Simulation summary

Task: estimate the MN15 result for Ga7AlTe3Se5 (space group P3m1).
Answer: calculated energy band gap 2.4 eV

Task: estimate the DFT-PBEsol result for MgIn<sub>2</sub>SnN<sub>4</sub> (space group I-42m, tetragonal) (in the unit cell of MgIn<sub>2</sub>GeN<sub>4</sub>).
Answer: B<sub>0</sub> 185 GPa

Q: What does MGGAC give for D022 NbAl<sub>3</sub>?
A: The density of electronic states g(E) within roughly 0.2 eV on either side of the Fermi level is 0.148 states/eV per atom.

Q: What does DFT (LDA) give for a freestanding sheet of AlOCl?
A: The calculated energy band gap is 5.9 eV.